crystal & symmetry & functional & result \\
\hline
YSc$_{3}$S$_{6}$ & P2$_{1}$/m, #11 & r²SCAN & electron density of states mass 1.1 m_e; effective density of conduction states at 300 K 2.8e+19 per cm³; distance to the next conduction band 0.45 eV; hole mass 0.68 m_e; hole density of states mass 0.92 m_e; effective density of valence states at 300 K 2.2e+19 per cm³ \\
C$_{18}$H$_{12}$Br$_{2}$ & P2$_{1}$/c, #14 & r2SCAN+rVV10 & electron density of states mass 3.2 m_e; effective density of conduction states at 300 K 1.5e+20 per cm³; distance to the next conduction band 0.00 eV; hole mass 4.6 m_e; hole density of states mass 5.5 m_e; effective density of valence states at 300 K 3.3e+20 per cm³ \\
Tutton salt K$_{2}$Cu(SO$_{4}$)$_{2}$·6H$_{2}$O & - & r²SCAN & electron density of states mass 14 m_e; effective density of conduction states at 300 K 1.3e+21 per cm³; distance to the next conduction band of its spin 0.00 eV; distance to the conduction bottom of the other spin 3.09 eV; hole mass 48 m_e; hole density of states mass 12 m_e \\
lead(IV) sulfide & Pa-3, #205 & r2SCAN+rVV10 & electron density of states mass 5.2 m_e; effective density of conduction states at 300 K 3e+20 per cm³; distance to the next conduction band 0.00 eV; hole mass 0.32 m_e; hole density of states mass 0.66 m_e; effective density of valence states at 300 K 1.3e+19 per cm³ \\
Sr$_{2}$CaCu$_{2}$O$_{4}$Cl$_{2}$ & I4/mmm, #139 & r²SCAN & electron density of states mass 3.0 m_e; effective density of conduction states at 300 K 1.3e+20 per cm³; distance to the next conduction band of its spin 0.00 eV; hole mass 0.52 m_e; hole density of states mass 3.0 m_e; effective density of valence states at 300 K 1.3e+20 per cm³ \\
Sr$_{2}$GeTe$_{4}$ & Ama2, #40 & r2SCAN+rVV10 & electron density of states mass 0.30 m_e; effective density of conduction states at 300 K 4.2e+18 per cm³; distance to the next conduction band 1.04 eV; hole mass 1.1 m_e; hole density of states mass 1.9 m_e; effective density of valence states at 300 K 6.6e+19 per cm³ \\
Li$_{2}$ScCl$_{5}$ & Cmcm, #63 & r²SCAN & electron density of states mass 3.5 m_e; effective density of conduction states at 300 K 1.7e+20 per cm³; distance to the next conduction band 0.00 eV; hole mass 2.0 m_e; hole density of states mass 2.4 m_e; effective density of valence states at 300 K 9.4e+19 per cm³ \\
Be$_{4}$B$_{6}$O$_{12}$Se & I-43m, #217 & r²SCAN & electron density of states mass 0.67 m_e; effective density of conduction states at 300 K 1.4e+19 per cm³; distance to the next conduction band 0.66 eV; hole mass 3.7 m_e; hole density of states mass 21 m_e; effective density of valence states at 300 K 2.5e+21 per cm³ \\